compound, case, functional, remark, result
freestanding (001)-oriented antipolar Pbca HfO2 thin film with a thickness of 5 cation layers, "indices defined for lattice constants 10.0, 5.2, 5.0 Å, nothing adsorbed", r²SCAN+rVV10, not checked against measurements; the k-mesh can miss a band edge, ionisation energy (mean of both faces) 7.08 eV; electron affinity (mean of both faces) 3.07 eV; calculated band gap (counting any surface states) 4.01 eV
freestanding (110)-oriented tetragonal Hf0.5Zr0.5O2 (P42/nmc) thin film with a thickness of 6 cation layers, "indexed using lattice parameters 3.6, 3.6 and 5.2 Å, alternating planes of hafnium and zirconium, uptake of 1 NH3 per 26 Å² cell on each face", r²SCAN+rVV10, the same calculation in HSE06 missed its lab check; it may have no barrier to the lower form; sensitive to the arrangement of H; only metastable; the k-mesh can miss a band edge, "ionisation energy (from the bulk band edge, mean of both faces) 6.71 eV"
Pca2_1 ZrO2 (011) slab in vacuum (8 cation layers), "1 by 2 cell, polar axis c, positive face takes up 3 OH⁻ and negative face an equal number of H⁺ per 76 Å² cell", r²SCAN+rVV10, not checked against measurements; it may have no barrier to the lower form; sensitive to the arrangement of H; only metastable; the k-mesh can miss a band edge, ionisation energy (polarization's positive face) 6.37 eV; ionisation energy (polarization's negative face) 6.40 eV; electron affinity (polarization's positive face) 2.53 eV; electron affinity (polarization's negative face) 2.56 eV; calculated band gap (counting any surface states) 3.84 eV
a free-standing (100) film of 5 cation layers cut from brookite (Pbca) TiO2, "indexed on a 9.2 × 5.4 × 5.1 Å cell, bare", r²SCAN+rVV10, the same calculation in HSE06 missed its lab check; the k-mesh can miss a band edge, "ionisation energy (from the bulk band edge, face with the higher vacuum level) 8.19 eV; ionisation energy (from the bulk band edge, face with the lower vacuum level) 8.03 eV"